Computed values

At the DFT-PBEsol level, 9R-BaGeO$_{3}$ shows a frequency of the lowest Γ-point optical mode (negative values denote imaginary frequencies) of 72.92 cm-1, an average electronic part of the relative permittivity of 4.361, a polarization-averaged long-wavelength refractive index of 2.088 and a linear birefringence (e-ray index minus o-ray index) of 0.040. As measured, BaGeO3 (hexagonal) has a refractive index of 1.726 (at 589 nm, greatest principal value).

According to DFT (LDA), NiCoRhV in Pmmm (keeping the VRhCoPt lattice) has a calculated band gap of 0.0 eV.

At the DFT-r2SCAN level, Hg$_{10}$Au$_{3}$AgMg$_{2}$ in Cm shows a ΔE$_{f}$ of -0.1 eV atom⁻¹.

According to MACE-MPA-0 (machine-learned potential), Cr$_{2}$Ta$_{2}$Ti$_{2}$C$_{3}$ in C2/m has a VRH shear modulus G of 80.28 GPa, an isotropic Young's modulus in the Voigt–Reuss–Hill (VRH) scheme of 210.9 GPa, a VRH Poisson's ratio of 0.314, a longitudinal sound speed in the polycrystalline material of 5.724 km/s, an aggregate shear-wave velocity V$_{S}$ of 2.982 km/s and a θ$_{D}$ from the mean sound velocity of 431.4 K.

According to r²SCAN+rVV10, Pb$_{2}$CdO$_{2}$Cl$_{2}$ in C2/m has an average distance from the Pb site to its 3 nearest neighbors of 2.328 Å.

At the DFT-HSE06 level, Zr$_{2}$HfInN$_{4}$ in P2/m shows a ΔE$_{f}$ of -1.1 eV atom⁻¹.

According to PET-OMAD-S (machine-learned potential), Ta$_{2}$NbGe$_{2}$Si$_{4}$ in Fmm2 has a bulk elastic modulus of 162 GPa.

According to DFT-PBEsol, ordered NiSi$_{1.5}$Ge$_{0.5}$ in Pn$\bar{3}$m has a volume of 14 Å3/atom.